{"compound": "aqueous-phase Si–N bond cleavage by H2O in the silicon nitride model cluster Si(NH₂)F₂-NHSiH₃", "system": "3 further explicit waters, in pure water, associative path", "method": "DLPNO-CCSD(T)/CBS//B3LYP-D4 plus ωB97M-V/SMD solvation", "remark": "this method missed its lab check; the change with temperature is unreliable; probably overstates the barrier, as another protonated group would leave first; another path, with a much lower barrier, may be taken instead; ωB97M-V's Si-N barriers are far below those from measured etch rates", "common logarithm of the transition-state theory (TST) rate per bond per second in pure water at 80 °C": 2.1, "common logarithm of the transition-state theory (TST) rate per bond per second in pure water at 160 °C": 3.7}
{"compound": "aqueous Sc(OH)F(H₂O)-OSc(OH)₂(H₂O) + HF₂⁻ reaction (Sc–O cleavage, Sc₂O₃ cluster model)", "system": "3 further explicit waters, etchant at 1 mol/L, a path on which the metal first binds the new group", "method": "PBE0-D3(BJ)/SMD//B3LYP-D4", "remark": "this method missed its lab check; the change with temperature is unreliable; the metal has fewer neighbors than in many solids, so may react far more easily than its film; the metal may hold too few waters; ωB97M-V's barriers on metals are below measured ones; forms with a further bridge, which can be much lower, were left out", "base-10 logarithm of the per-bond Eyring rate in s⁻¹ at 80 °C and an etchant concentration of 1 mol L⁻¹": 6.0}
{"compound": "HF-induced Si–C bond rupture in Si(OH)₃-CH₂SiH₃ (a molecular model of SiC or SiCO) in aqueous media", "system": "3 further explicit waters, etchant at 1 mol/L, dissociative path", "method": "ωB97M-V/C-PCM//B3LYP-D4", "remark": "this method missed its lab check; the change with temperature is unreliable", "base-10 logarithm of the per-bond Eyring rate in s⁻¹ at 80 °C and an etchant concentration of 1 mol L⁻¹": -12.5}
{"compound": "Si-Si bond cleavage by aqueous HF in the SiH₂(OH)-Si(GeH₃)₃ cluster model of SiGe", "system": "3 further explicit waters, etchant at 1 mol/L, associative path", "method": "ωB97M-V/C-PCM//B3LYP-D4", "remark": "this method missed its lab check; the change with temperature is unreliable", "base-10 logarithm of the per-bond Eyring rate in s⁻¹ at 80 °C and an etchant concentration of 1 mol L⁻¹": 0.5}
{"compound": "aqueous cleavage of the Si-O bond of Si-OH at a corner of the cube Si8O12, whose other corners bear H (a cluster model of SiO2) by HF2⁻", "system": "3 further explicit waters, etchant at 1 mol/L, associative path", "method": "r2SCAN-D4/SMD//B3LYP-D4", "remark": "this method missed its lab check; the change with temperature is unreliable", "base-10 logarithm of the per-bond Eyring rate in s⁻¹ at 80 °C and an etchant concentration of 1 mol L⁻¹": 3.4}
{"compound": "aqueous SiH₂F-H + OH⁻ reaction (Si-H bond broken)", "system": "3 further explicit waters, etchant at 1 mol/L, associative path", "method": "PBE0-D3(BJ)/SMD//B3LYP-D4", "remark": "this method missed its lab check; the change with temperature is unreliable", "base-10 logarithm of the per-bond Eyring rate in s⁻¹ at 80 °C and an etchant concentration of 1 mol L⁻¹": 5.5}
{"compound": "aqueous cleavage of the Si-N bond of Si(OSi(OH)3)(OH)2-NHSiH3 (a cluster model of nitride with silica on it) by HF2⁻", "system": "3 further explicit waters, etchant at 1 mol/L, associative path", "method": "LC-ωPBE-D3(BJ)/SMD//B3LYP-D4", "remark": "this method missed its lab check; the change with temperature is unreliable; ωB97M-V's Si-N barriers are far below those from measured etch rates", "base-10 logarithm of the per-bond Eyring rate in s⁻¹ at 80 °C and an etchant concentration of 1 mol L⁻¹": 4.2}
{"compound": "the aqueous cleavage of the Si-Cl bond of Si(OSiH3)2(OH)-Cl (a cluster model of SiO2 with leftover Cl) by F⁻", "system": "3 further explicit waters, etchant at 1 mol/L, associative path", "method": "LC-ωPBE-D3(BJ)/SMD//B3LYP-D4", "remark": "this method missed its lab check; the change with temperature is unreliable", "base-10 logarithm of the per-bond Eyring rate in s⁻¹ at 80 °C and an etchant concentration of 1 mol L⁻¹": 5.8}
{"compound": "HF/HCl-induced Si–O scission in Si(OH)F₂-OSiH₃ (a cluster mimicking SiO₂) in aqueous medium", "system": "3 further explicit waters, etchant at 1 mol/L, its parts already together, associative path", "method": "r2SCAN-D4/SMD//B3LYP-D4", "remark": "this method missed its lab check; the change with temperature is unreliable", "log10 of the reaction rate per bond in 1/s from the Eyring equation at 80 °C with the preassociated etchant complex at 1 M": 5.0}
{"compound": "the aqueous cleavage of the Ga-Sb bond of Ga(OH)2(H2O)-SbH2 (a cluster model of GaSb) by OH⁻", "system": "3 further explicit waters, etchant at 1 mol/L, hydrolysis", "method": "ωB97M-V/C-PCM//B3LYP-D4", "remark": "this method missed its lab check; the change with temperature is unreliable; the metal has fewer neighbors than in many solids, so may react far more easily than its film; the metal may hold too few waters; ωB97M-V's barriers on metals are below measured ones", "base-10 logarithm of the per-bond Eyring rate in s⁻¹ at 80 °C and an etchant concentration of 1 mol L⁻¹": 1.8}
{"compound": "water-induced Ge–H bond scission in the GeH(GeH₃)₂–H cluster model of Ge in aqueous media", "system": "1 further explicit water, in pure water, direct path with no adduct", "method": "LC-ωPBE-D3(BJ)/SMD//B3LYP-D4", "remark": "this method missed its lab check; the change with temperature is unreliable; ωB97M-V's barriers for Ge and SiGe are far above those from measured etch rates", "common logarithm of the transition-state theory (TST) rate per bond per second in pure water at 80 °C": -20.9, "common logarithm of the transition-state theory (TST) rate per bond per second in pure water at 160 °C": -15.9}
{"compound": "the aqueous cleavage of the Ga-N bond of Ga(OH)2(H2O)-NHGa(OH)2(H2O) (a cluster model of GaN) by oxalic acid", "system": "3 further explicit waters, etchant at 1 mol/L, a path on which the metal first binds the new group", "method": "ωB97M-V/C-PCM//B3LYP-D4", "remark": "this method missed its lab check; the change with temperature is unreliable; rough, as its top isn't a saddle; the metal has fewer neighbors than in many solids, so may react far more easily than its film; the metal may hold too few waters; ωB97M-V's barriers on metals are below measured ones; forms with a further bridge, which can be much lower, were left out", "base-10 logarithm of the per-bond Eyring rate in s⁻¹ at 80 °C and an etchant concentration of 1 mol L⁻¹": 4.2}
{"compound": "the aqueous cleavage of the Si-Si bond of SiH2(SiH3)-SiH3 (a cluster model of silicon) by OH⁻", "system": "3 further explicit waters, etchant at 1 mol/L, associative path", "method": "DLPNO-CCSD(T)/CBS//B3LYP-D4 plus ωB97M-V/SMD solvation", "remark": "this method missed its lab check; the change with temperature is unreliable", "base-10 logarithm of the per-bond Eyring rate in s⁻¹ at 80 °C and an etchant concentration of 1 mol L⁻¹": 2.6}
{"compound": "Si(OSiH₃)₃-CH₃ + H2O reaction (aqueous, NH₃-assisted, Si-C cleavage, low-k OSG cluster model)", "system": "3 further explicit waters, etchant at 1 mol/L, associative path", "method": "ωB97M-V/C-PCM//B3LYP-D4", "remark": "this method missed its lab check; the change with temperature is unreliable", "base-10 logarithm of the per-bond Eyring rate in s⁻¹ at 80 °C and an etchant concentration of 1 mol L⁻¹": -14.8}
{"compound": "aqueous cleavage of the Si-N bond of Si(OSi(OH)3)(OH)2-NHSiH3 (a cluster model of nitride with silica on it) by water", "system": "3 further explicit waters, in pure water, associative path", "method": "ωB97M-V/C-PCM//B3LYP-D4", "remark": "this method missed its lab check; the change with temperature is unreliable; ωB97M-V's Si-N barriers are far below those from measured etch rates", "common logarithm of the transition-state theory (TST) rate per bond per second in pure water at 80 °C": -0.6, "common logarithm of the transition-state theory (TST) rate per bond per second in pure water at 160 °C": -0.1}
{"compound": "the aqueous cleavage of the Si-N bond of SiF3-N(SiH3)2 (a cluster model of silicon nitride) by HF2⁻", "system": "3 further explicit waters, etchant at 1 mol/L, associative path", "method": "PBE0-D3(BJ)/SMD//B3LYP-D4", "remark": "this method missed its lab check; the change with temperature is unreliable; ωB97M-V's Si-N barriers are far below those from measured etch rates", "base-10 logarithm of the per-bond Eyring rate in s⁻¹ at 80 °C and an etchant concentration of 1 mol L⁻¹": 6.2}
{"compound": "the aqueous cleavage of the Ge-Cl bond of Ge(OH)3-Cl by HF2⁻", "system": "3 further explicit waters, etchant at 1 mol/L, associative path", "method": "PBE0-D3(BJ)/SMD//B3LYP-D4", "remark": "this method missed its lab check; the change with temperature is unreliable", "base-10 logarithm of the per-bond Eyring rate in s⁻¹ at 80 °C and an etchant concentration of 1 mol L⁻¹": 7.9}
{"compound": "breaking of the Hf-O bond by HF(aq) in hafnium silicate modeled as the cluster Hf(OH)₃-OSi(OH)₃", "system": "3 further explicit waters, etchant at 1 mol/L, a path on which the metal first binds the new group", "method": "r2SCAN-D4/SMD//B3LYP-D4", "remark": "this method missed its lab check; the change with temperature is unreliable; the metal has fewer neighbors than in many solids, so may react far more easily than its film; the metal may hold too few waters; ωB97M-V's barriers on metals are below measured ones; forms with a further bridge, which can be much lower, were left out", "base-10 logarithm of the per-bond Eyring rate in s⁻¹ at 80 °C and an etchant concentration of 1 mol L⁻¹": 4.4}
{"compound": "Si-O bond breaking by acid hydrolysis (H₃O⁺, aqueous) in the Si(OH)₂F-OSi(OH)₃ cluster model of SiO₂", "system": "3 further explicit waters, etchant at 1 mol/L, associative path", "method": "LC-ωPBE-D3(BJ)/SMD//B3LYP-D4", "remark": "this method missed its lab check; the change with temperature is unreliable; probably too high, as the hydronium must stay beside the bond", "base-10 logarithm of the per-bond Eyring rate in s⁻¹ at 80 °C and an etchant concentration of 1 mol L⁻¹": -0.8, "base-10 logarithm of the per-bond Eyring rate in s⁻¹ at 160 °C and an etchant concentration of 1 mol L⁻¹": -0.6}
{"compound": "Si-Br hydrolysis (aq., HF-assisted, Si(SiH₃)₃-Br cluster for post-halogen-etch Si)", "system": "3 further explicit waters, etchant at 1 mol/L, associative path", "method": "r2SCAN-D4/SMD//B3LYP-D4", "remark": "this method missed its lab check; the change with temperature is unreliable; rough, as its top isn't a saddle", "base-10 logarithm of the per-bond Eyring rate in s⁻¹ at 80 °C and an etchant concentration of 1 mol L⁻¹": 5.1}
{"compound": "aqueous cleavage of the Si-Si bond of SiH-Si under the dimer of a nine-atom cage cut from Si(100) and capped with H (a cluster model of silicon) by water", "system": "3 further explicit waters, in pure water, direct path with no adduct", "method": "ωB97M-V/C-PCM//B3LYP-D4", "remark": "this method missed its lab check; the change with temperature is unreliable", "common logarithm of the transition-state theory (TST) rate per bond per second in pure water at 80 °C": -9.5, "common logarithm of the transition-state theory (TST) rate per bond per second in pure water at 160 °C": -7.0}
{"compound": "attack of the F⁻ ion on Si(SiH₃)₃–Cl (a cluster mimicking halogen-etched silicon) with Si–Cl bond cleavage under aqueous conditions", "system": "3 further explicit waters, etchant at 1 mol/L, associative path", "method": "ωB97M-V/C-PCM//B3LYP-D4", "remark": "this method missed its lab check; the change with temperature is unreliable; rough, as its top isn't a saddle", "base-10 logarithm of the per-bond Eyring rate in s⁻¹ at 80 °C and an etchant concentration of 1 mol L⁻¹": 6.3}
{"compound": "aqueous cleavage of the Si-H bond of Si(OSiH3)3-H (a cluster model of silicon's native oxide) by F⁻ with NH4⁺", "system": "3 further explicit waters, etchant at 1 mol/L, its parts already together, associative path", "method": "LC-ωPBE-D3(BJ)/SMD//B3LYP-D4", "remark": "this method missed its lab check; the change with temperature is unreliable; B3LYP-D4 and ωB97M-V disagree, so the saddle may be misplaced", "log10 of the reaction rate per bond in 1/s from the Eyring equation at 80 °C with the preassociated etchant complex at 1 M": -0.9}
{"compound": "the aqueous cleavage of the Si-As bond of SiH2(OH)-AsH2 (a cluster model of arsenic-doped silicon) by HF", "system": "3 further explicit waters, etchant at 1 mol/L, associative path", "method": "ωB97M-V/C-PCM//B3LYP-D4", "remark": "this method missed its lab check; the change with temperature is unreliable", "base-10 logarithm of the per-bond Eyring rate in s⁻¹ at 80 °C and an etchant concentration of 1 mol L⁻¹": 2.4}